Simulation summary

CrIrTe4 [C2/m] by r2SCAN+rVV10 → C46 -4.4 GPa
Rb2HgBr3Cl [Immm] by r2SCAN+rVV10 → absolute value of the nuclear quadrupole coupling constant of chlorine 25.9 MHz, max. NQR freq. (Cl) 13.0 MHz
La3ZnAl2 [P4/mmm] by r²SCAN → DOS at EF 0.69 per eV per atom
Sr3MgCoO6 [C2/c] by r2SCAN+U → Pugh ratio (K/G) 1.81, speed of sound (longitudinal) 6.43 km s⁻¹, sound velocity vT (shear mode) 3.63 km s⁻¹, average elastic wave velocity vm 4.03 km s⁻¹, Debye temperature 513 K, minimum lattice thermal conductivity 1.4 W m-1 K-1
La2Rh4AuAs3 [P-4m2] by r²SCAN → per-atom electron population of the occupied Au(5d) states 9.6, occupied Au 5d band center relative to the Fermi level -4.88 eV, per-atom electron population of the occupied As(4s) states 1.5, occupied As 4s band center relative to the Fermi level -11.98 eV, per-atom electron population of the occupied As(4p) states 3.5, occupied As 4p band center relative to the Fermi level -4.32 eV
Sr2RhPd4Sn3 [P-4m2] by r²SCAN → plasma frequency 4.17 eV, root mean square (RMS) electron velocity on the Fermi surface 4.51 ×10⁵ m/s, ρλ 13.6 ×10⁻¹⁶ Ω m², lowest free-carrier plasma energy 2.84 eV, maximum Drude plasma frequency 4.69 eV, ρλ product along the best axis 11.2 ×10⁻¹⁶ Ω m²
GaCrSnO6 [P42nm] by r2SCAN+U → elastic shear modulus 101 GPa, Young's modulus E 261 GPa, Poisson's ratio 0.29, ρ 5.96 g/cc, bulk modulus of elasticity 204 GPa, universal anisotropy 1.3
La4O4S3 [Amm2] by r²SCAN → electron effective mass along a 0.21 mₑ, effective electron mass in the b direction 1.8 mₑ, effective electron mass in the c direction 2.9 mₑ